[r²SCAN] monoclinic Pt₃In (C2/m), neutral interstitial nitrogen, 32-atom supercell: density of states within about 0.4 eV of the Fermi level = 0.542 states/eV per atom